According to r2SCAN+rVV10, the (105) surface plane of Br₂CsNa₇ [P4/mmm, no. 123] has a surface energy per unit area of 0.23 J/m2.
At the r2SCAN+rVV10 level, the (001) surface plane of As₂BiCs₃In₂ [Cmce, no. 64] shows a surface energy per unit area of 0.18 J/m2.
At the HSE06 hybrid DFT level, AsPSn₂ [R3m, no. 160] shows a mean atomic volume of 29.6 A^3/atom.
At the r2SCAN+U level, the (102) surface plane of MnO₄Rh₂ [Pnma, no. 62] (remark: perhaps lowered by a distortion) shows a surface energy per unit area of 1.67 J/m2.